Task: estimate the DFT (r2SCAN) result for In3GaTe2S2 (F222) (at 3 GPa) (remark: doubtful: the k-mesh, or the interpolation on it, may be too coarse).
Answer: lattice parameter along the a axis 6.862 Å, unit cell dimension b 10.93 Å, length of lattice vector c 11.21 Å, ρ 5.798 g cm⁻³, shortest Ga–neighbor distance in the first coordination shell 3.299 Å and first-shell Ga bond distance (max.) 3.431 Å

Q: What does DFT (PBEsol) give for dizirconium silicide (#62)?
A: The ΔHf is -0.73 eV/atom.
Measurements on Zr2Si (I4/mcm) find a formation enthalpy of -210 kJ/mol (298 K).

Q: What does DFT (LDA) give for K2HgSnSe4 (#121)?
A: The ΔHf is -0.75 eV/atom.

Q: What does HSE06+BSE give for LuGaB2O6 (R-3) (remark: doubtful)?
A: The binding energy Eb of the lowest-energy direct exciton is 1.592 eV, the first bright exciton energy EX is 5.708 eV and the 589 nm refractive index with excitonic contributions included is 1.917.

Q: What does DFT (r2SCAN) give for Ga4P3Sb (I-42m)?
A: The strong-absorption edge at α = 10 × 10⁴ cm⁻¹ is 2.371 eV, the reflectivity R(λ = 589 nm) is 35.44 %, the index of refraction n for 589 nm light is 3.935, the extinction coefficient at 589 nm is 0.157, the index of refraction n for 193 nm light is 1.395 and the extinction coefficient at 193 nm is 2.749.

Task: estimate the DFT (PBEsol) result for RuYF6 (R-3m) (remark: without LO-TO splitting).
Answer: top zone-centre optical mode 629 cm-1

Q: What does HISS give for AgNi2IO6 (#146) (-2% (0001) biaxial strain) (remark: not the ground state)?
A: The atomic volume is 11.2 Å3/atom.

Task: estimate the DFT (PBEsol) result for PtNi (Pmmn) (+2% uniaxial strain along [001]).
Answer: first-shell Pt bond distance (max.) 2.818 Å and average transverse strain -0.777 %

Q: What does LDA (VWN) give for carborundum (#156) ([11-20]–[0001] shear strain: +1.5%)?
A: The calculated E_gap is 1.61 eV.
In the lab, unstrained SiC (4H, P63mc) shows a band gap of 3.26 eV (below 5 K).

Task: estimate the hybrid DFT (HSE06) result for Ba4BiO6 (#167) (+1.2% (10-10) biaxial strain).
Answer: density of electronic states g(E) within roughly 0.4 eV on either side of the Fermi level 0.227 states/eV per atom, E_strain 2.299 meV atom⁻¹ and average of the two in-plane principal stresses (tension taken as positive) 1.567 GPa

Task: estimate the GLLB-SC result for ZnGaAlS4 (#82) (at p = 2 GPa).
Answer: hole effective mass mh* harmonically averaged over directions 0.559 mₑ

Task: estimate the r²SCAN+D3(BJ) result for C10H4As2S2 (#14).
Answer: atomic volume 15.0 Å3/atom

Q: What does DFT (r2SCAN) give for SrPt4O8 (#166)?
A: The ρ is 8.145 g cm⁻³, the average nearest-neighbor distance is 2.105 Å, the lattice parameter along the a axis is 6.400 Å, the length of lattice vector c is 17.17 Å and the average Pt-site bond length (6 nearest neighbors) is 2.086 Å.

Q: What does HSE06+D3 give for C4H12Br4FeP (F-43m) (-1% biaxial strain in the (001) plane)?
A: The calculated E_gap is 3.19 eV.

Q: What does DFT (r2SCAN) give for Y3ScO6 (#148)?
A: The ΔHf is -3.93 eV/atom.

Q: What does MACE-MPA-0 (machine-learned potential) give for K2BaIrO5 (#71) (+0.5% (001) biaxial strain)?
A: The E_strain is 0.405 meV atom⁻¹ and the average of the two in-plane principal stresses (tension taken as positive) is 0.761 GPa.

Task: estimate the DFT (r2SCAN) result for tricobalt nitride (#182) (without spin polarization).
Answer: atomic volume 9.2 Å3/atom

Task: estimate the hybrid DFT (HSE06) result for Be2CuScTe4 (#42).
Answer: calculated E_gap 2.02 eV

Task: estimate the PET-OMAD-S+D3(BJ) (machine-learned potential) result for Sb2S2Se (#58).
Answer: shear modulus (VRH average) 23.91 GPa, VRH Young's modulus 60.71 GPa, maximum zone-centre vibrational frequency of the computational cell 245.3 cm-1, Voigt-Reuss-Hill Poisson ratio ν_VRH 0.269, longitudinal sound velocity vl (polycrystalline) 3.828 km/s and polycrystalline shear wave velocity 2.151 km/s

Q: What does AM05 give for MoPt2 (#71) (at p = 8 GPa)?
A: The density of electronic states g(E) within roughly 0.2 eV on either side of the Fermi level is 0.588 states/eV per atom and the ⟨vF⟩ is 5.525 10⁵ m/s.

Task: estimate the BEEF-vdW result for Ba2Cu2BiSb (#115).
Answer: atomic volume 31.5 Å3/atom

Q: What does HISS give for MnNiGe (#194)?
A: The magnetization M is 1.36 μB/atom.

Q: What does DFT (r2SCAN) give for ZrTiPt10P2 (#139)?
A: The density of electronic states g(E) within roughly 0.4 eV on either side of the Fermi level is 0.463 states/eV per atom.

Q: What does DFT (r2SCAN) give for Cu2CdSnS3Se (#1)?
A: The atomic volume is 22.0 Å3/atom.